First-principles data

When a regular Si-O bond near the interface of Al₂O₃ on Si(001) (0.0 Å into the Si from interface 1, the upper (001) face of Si against Al2O3, total charge 0, reaction: Si-O + HF → Si-F + H-O) is calculated with RPBE (remark: one path at one site in one model; not checked against measurements), the initial-state energy relative to the isolated neutral site and gas-phase HF is 0.08 eV, the apparent reaction barrier measured from the isolated neutral site and gaseous HF is 2.26 eV and the EFS − E(site⁰) − E(HF, gas) is 1.43 eV.

We ran r²SCAN+rVV10 on a regular Ga-O bond near the interface of Al2O3 on GaN(0001) (0.1 Å into the amorphous Al2O3 from interface 1, the Ga face, (0001), of GaN against Al2O3, total charge 0, reaction: among the atoms of Ga-O + HF, a step that breaks Ga-O, Al-F, O-H and Al-F and forms Ga-F, O-H, O-Al and O-Al) (remark: one path at one site in one model; not checked against measurements) and found that its initial-state energy relative to the isolated neutral site and gas-phase HF is -1.27 eV and its EFS − E(site⁰) − E(HF, gas) is 0.07 eV.